Compound	Symmetry	System	Method	Remark	Result
Pt2SiSn	Fdd2	-	PBEsol	without LO-TO splitting	top zone-centre optical mode 348 cm^-1
N3NbTaTi	P3m1	-	PBEsol	-	E_f -1.43 eV per atom
SmAuO3	Pm-3m	-	TM	-	spin polarisation near the Fermi level 91.47 %; largest atomic spin magnetic moment 5.266 Bohr magnetons
Pb3Se5TeZn3	P3m1	-	PBEsol	-	electron effective mass 0.47 m₀
Mg2Se2TeZn	I-4m2	-	PBEsol	-	calculated bandgap 1.52 eV
B2O9S2	C2	at 1.5 GPa	HSE06+D3	-	electron effective mass 0.60 m₀
Pb2SSe2Sn	Imm2	-	PET-OMat-S (machine-learned potential)	-	E_f -0.51 eV per atom
La2HfRh4Sn3	P-4m2	-	PBEsol	-	E_f -0.78 eV per atom